Task: estimate the r²SCAN result for MgSn(BO3)2 [R-3].
Answer: calculated Kane energy at the minimum direct band gap 2.31 eV

Task: estimate the anisotropic Eliashberg theory in r2SCAN result for La3Os [Pnma].
Answer: anisotropic Migdal–Eliashberg critical temperature Tc calculated with r²SCAN 6.2 K

Experiment gives SmAlO3 (Pnma) a density of 7.18 g/cm³ (perovskite).
Q: What does PBE0 give for samarium aluminate perovskite?
A: The theoretical density is 7.18 g/cm3 and the decomposition energy (negative if stable) is -23 meV per atom.

Q: What does harmonic phonons (r2SCAN+U, with PBEsol+U's Born charges) give for monoclinic NaCu(SO₄)F [#15] (element: Na)?
A: The softest zone-centre optic mode frequency (r²SCAN+U, negative when imaginary) is 35 cm⁻¹, the max. phonon frequency at q = 0 (r2SCAN+U, without NAC) is 1186 cm⁻¹, the r2SCAN+U frequency of the lowest cell-doubling zone-boundary phonon (imaginary modes listed as negative) is 31 cm⁻¹, the imaginary soft-mode frequency from r2SCAN with a Hubbard U correction (most negative value, 0 if none) is 0 cm⁻¹, the highest r2SCAN+U phonon frequency is 1214 cm⁻¹ and the ⟨ωph⟩ (r2SCAN+U) is 424 cm⁻¹.

Q: What does r²SCAN give for monoclinic TiO(SO₄) (titanyl sulfate) [#15]?
A: The net spin moment is 0.00 μ_B/atom.

Task: estimate the GGA-PBEsol result for tetragonal MgZr₈ [#139].
Answer: ΔEf 0.03 eV per atom

Task: estimate the r2SCANh result for BiInTe [Pnma].
Answer: ΔEf -0.36 eV per atom

Q: What does r²SCAN give for orthorhombic MgCdSe₂ [#33]?
A: The atomic volume is 27.5 A^3/atom.

Q: What does r²SCAN give for cubic Cr₄GeSe₈ [#216] (remark: the magnetic order is undecided)?
A: The net spin moment is 0.90 μ_B/atom.

Q: What does GGA-PBEsol give for tetragonal TiNi₆Ga [#123]?
A: The B0 is 213 GPa.

Task: estimate the G₀W₀@r2SCAN result for tetragonal Ag₂CdGeTe₄ [#82].
Answer: calculated Eg,dir − Eg (G0W0, no excitonic effects) 0.00 eV

Q: What does r²SCAN give for the (113̄) surface plane of monoclinic SrLaMgSbO₆ [#7]?
A: The surface energy is 1.41 J/m2.

Q: What does r2SCAN+rVV10 give for the (111) surface of beta-MnS [F-43m] (remark: may be polar)?
A: The surface energy is 1.23 J/m2.

Task: estimate the r²SCAN result for rhombohedral Li₃Pd₂Ga₃ [#160].
Answer: electrical resistivity of a square nanowire 8 nm wide at 300 K (r2SCAN, with any SOC correction) 20.8 μΩ·cm, Drude relaxation time at 300 K (r2SCAN, with any spin-orbit correction) 8.4 fs, phonon contribution to the resistivity at 77 K from Ziman's formula with the r2SCAN functional and any spin-orbit coupling (SOC) correction 2.16 μΩ·cm, ħω_p (r2SCAN, incl. any SOC correction) 6.93 eV, temperature coefficient of the phonon-limited resistivity at 300 K (r2SCAN, with any spin-orbit correction) 0.362 % per K and maximum-to-minimum directional resistivity ratio from r2SCAN with any spin-orbit coupling correction 1.32

Q: What does an optimally tuned hybrid (PBE-based) give for monoclinic AgIn₂AsS₂ [#8]?
A: The tuned short-range Fock exchange fraction α is 26.9 % and the spread of the Wannier function used for tuning is 3.50 Å².

Task: estimate the r2SCAN+rVV10 result for monoclinic TlInTe [#14].
Answer: net spin moment 0.00 μ_B/atom